Computed values

We ran r2SCAN+rVV10 on Al2Ru7CoTi6 (C2, monoclinic) and found that its electronic DOS in a window of about ±0.4 eV centered on the Fermi energy is 0.265 states/eV per atom.